AlGaO3 in R32, R32 site ordering, fraction of unlike pairs = 12%
functional: DFT (LDA)
remark: doubtful: it includes the strain energy of another functional's geometry
relative energy vs. R-3 ordering: 7.907 meV atom⁻¹

InGaO3 in R32, R3 order with 75% unlike pairs
functional: LAK
remark: doubtful: it includes the strain energy of another functional's geometry
relative energy vs. R-3 ordering: 21.13 meV atom⁻¹